Simulation summary

According to PBE, AgLiO (space group P4/mmm) has a lattice constant a of 2.966 Å, a lattice constant c of 4.206 Å, a density of 5.872 g/cm³ and a mean distance to the nearest neighbour of 2.099 Å.
At the PBE level, Pt₂Hg₂O₇ (space group Fd-3m) (constrained to the Ru₂Hg₂O₇ lattice) shows a mean distance to the nearest neighbour of 2.053 Å and a mean distance from the Pt site to its 6 nearest neighbours of 1.988 Å.
At the PBEsol level, YSc₂AlN₄ (space group P2/m) ([010] axis strained uniaxially by -3%) shows an energy relative to the unstrained cell of 11.74 meV/atom and a uniaxial stress, positive in tension of -11.09 GPa.
According to LDA, a sheet of MgO has an electron affinity of 1.35 eV.
According to PBE0@PBE, Hf₂SiN₄ (space group I-42d) (+2.4% biaxial strain parallel to (001)) has a computed smallest direct gap of 3.623 eV.
At the PBE level, Cu₃GaN (space group Pm-3m) shows a density of states within about 0.2 eV of the Fermi level of 0.372 states/eV per atom.
At the PBE level, PdPBr (space group P2₁2₁2₁) (-0.5% biaxial strain parallel to (100)) shows an energy relative to the unstrained cell of 0.272 meV/atom and a mean in-plane stress, positive in tension of -0.378 GPa.
According to MACE-MPA-0 (machine-learned potential), CrNi₂B₃ (space group Amm2) has a shear modulus (Hill average) of 120.9 GPa and a Young's modulus (Hill average) of 310.1 GPa.
At the PBE+D3(BJ) level, TiCl₄ (space group P2/c) (constrained to the ZrCl₄ lattice) (remark: without LO-TO splitting) shows a top optical phonon of 437 cm-1.
According to PBEsol, Li₄TaBiV₂O₁₂ (space group R3) (+0.8% biaxial strain parallel to (0001)) has a strain normal to the (0001) plane of -0.431 %.
At the PET-OMAD-S (machine-learned potential) level, Ba₂LaSbS₆ (space group Fm-3m) shows an energy of formation of -1.33 eV/atom.
According to PET-OMat-S (machine-learned potential), AuMnSi (space group F-43m) has a lowest optical phonon at the zone centre (negative if imaginary) of 191.9 cm⁻¹.